First-principles data

The (110) surface of Ga3IrSr (space group Cmcm) was studied in PET-MAD, on structures that it relaxed and DFT didn't (remark: on (110), next to Ga, Ir and Sr), where its MLIP activation barrier E_a for H2 dissociation from the gas phase at MLIP-optimized geometries equals 0.83 eV and its transition-state energy for H2 dissociation (MLIP energies and geometries) equals 0.83 eV.
The (112) surface of Ca2MgPd2 (space group Immm) was studied in PET-MAD, on structures that it relaxed and DFT didn't (remark: on (112), next to Pd), where its MLIP activation barrier E_a for H2 dissociation from the gas phase at MLIP-optimized geometries equals 0.16 eV, its energy barrier for H2(ads) dissociation from a machine learning force field (MLFF), with structures optimised by the same model equals 0.22 eV and its transition-state energy for H2 dissociation (MLIP energies and geometries) equals 0.16 eV.
Within PET-MAD, on structures that it relaxed and DFT didn't, the (001) surface of WAl (space group P4/nmm) (remark: on (001), next to Al and W) is found to have a MLIP activation barrier E_a for H2 dissociation from the gas phase at MLIP-optimized geometries of 0.93 eV, a transition-state energy for H2 dissociation (MLIP energies and geometries) of 0.93 eV and a H2 dissociation final-state energy E_FS (adjacent fragments, ML potential energies and geometries) of -0.17 eV.
Within PET-MAD, on structures that it relaxed and DFT didn't, the (110) surface of MnSb2O4 (space group P4_2/mbc) (remark: on (110), next to Mn) is found to have a MLIP activation barrier E_a for H2 dissociation from the gas phase at MLIP-optimized geometries of 0.416 eV, an energy barrier for H2(ads) dissociation from a machine learning force field (MLFF), with structures optimised by the same model of 1.23 eV, a transition-state energy for H2 dissociation (MLIP energies and geometries) of 0.42 eV and a H2 dissociation final-state energy E_FS (adjacent fragments, ML potential energies and geometries) of -0.70 eV.
The (112) surface of CuHfGe (space group I4/mmm) was studied in PET-MAD, on structures that it relaxed and DFT didn't (remark: on (112), next to Ge and Hf), where its MLIP activation barrier E_a for H2 dissociation from the gas phase at MLIP-optimized geometries equals 0.08 eV, its energy barrier for H2(ads) dissociation from a machine learning force field (MLFF), with structures optimised by the same model equals 0.45 eV and its transition-state energy for H2 dissociation (MLIP energies and geometries) equals 0.08 eV.